The Li-Li pair (Li_i–Li_Ga) in β-Ga2O3 (C2/m) (charge 0, spin 1/2, on the Ga site with 4 O at a mean 1.84 Å, about C1 symmetry, nucleus: O with 2 Ga at 1.88 to 2.00 Å and 1 Li at 1.90 Å, with the most spin) was studied in PBEsol on HSE06 geometries (remark: a lower, rearranged state exists), where its isotropic ¹⁷O hyperfine coupling a equals -34.2 MHz, its axial ¹⁷O hyperfine coupling b (A∥ = a + 2b) equals -87.0 MHz, its quadrupole coupling eQVzz/h of ¹⁷O equals -7.18 MHz and its net spin on the atom (in its Voronoi cell) equals 0.572 electrons.

Al-site Au (AuAl) in alpha-Al2O3 (charge +1, spin 1/2, about C1 symmetry, nucleus: O with 3 Al at 1.87 to 2.02 Å and 1 Au at 1.98 Å, 1.98 Å from the atom with the most spin) was studied in PBEsol on HSE06 geometries, where its isotropic ¹⁷O hyperfine coupling a equals -11.8 MHz, its axial ¹⁷O hyperfine coupling b (A∥ = a + 2b) equals -5.39 MHz, its quadrupole coupling eQVzz/h of ¹⁷O equals -7.34 MHz and its net spin on the atom (in its Voronoi cell) equals 0.029 electrons.

The H-Ca pair (H_i–Ca_Zr) in m-ZrO2 (charge 0, spin 1/2, about C1 symmetry, nucleus: O with 3 Zr at 2.11 to 2.17 Å and 1 O at 2.30 Å, 2.3 Å from the atom with the most spin) was studied in PBEsol on HSE06 geometries (remark: this charge is never the stable one), where its isotropic ¹⁷O hyperfine coupling a equals -35.3 MHz, its axial ¹⁷O hyperfine coupling b (A∥ = a + 2b) equals -50.4 MHz, its quadrupole coupling eQVzz/h of ¹⁷O equals -5.02 MHz and its net spin on the atom (in its Voronoi cell) equals 0.328 electrons.

The N-Al pair (NO–AlHf) in polar orthorhombic HfO2 (Pca2_1) (charge -1, spin 1/2, on the O site with 3 Hf at a mean 2.10 Å, about C1 symmetry, nucleus: O with 3 Hf at 2.02 to 2.16 Å, 2.69 Å from the atom with the most spin) was studied in DD-PBE0 on HSE06 geometries (remark: the electron may be partly the host's own), where its isotropic ¹⁷O hyperfine coupling a equals -14.4 MHz, its axial ¹⁷O hyperfine coupling b (A∥ = a + 2b) equals -7.15 MHz, its quadrupole coupling eQVzz/h of ¹⁷O equals 1.63 MHz and its net spin on the atom (in its Voronoi cell) equals 0.042 electrons.

The Ga-Al pair (GaHf–AlHf) in ordered Hf0.5Zr0.5O2 (Pc) (polar orthorhombic phase, Hf and Zr in alternate (001) planes, charge -1, spin 1/2, about C1 symmetry, nucleus: O with 1 Al at 2.04 Å, 1 Hf at 2.05 Å, 1 Zr at 2.18 Å and 1 O at 2.23 Å, 2.23 Å from the atom with the most spin) was studied in r2SCAN on HSE06 geometries (remark: this charge is never the stable one; in a test radical the isotropic part was over 25% off the all-electron value), where its isotropic ¹⁷O hyperfine coupling a equals -75.6 MHz and its axial ¹⁷O hyperfine coupling b (A∥ = a + 2b) equals -43.2 MHz.

Within HSE06 hybrid DFT, the Zr-N pair (ZrSi–NO) in α-quartz SiO2 (charge +2, spin 1/2, about C1 symmetry, nucleus: O with 2 Si at 1.58 to 1.61 Å, 3.45 Å from the atom with the most spin) is found to have an isotropic ¹⁷O hyperfine coupling a of -1.89 MHz, an axial ¹⁷O hyperfine coupling b (A∥ = a + 2b) of -2.52 MHz, a quadrupole coupling eQVzz/h of ¹⁷O of -5.20 MHz, a field-gradient asymmetry η of 0.24, a net spin on the atom (in its Voronoi cell) of 0.012 electrons and a net p spin on the atom (in its PAW sphere) of 0.011 electrons.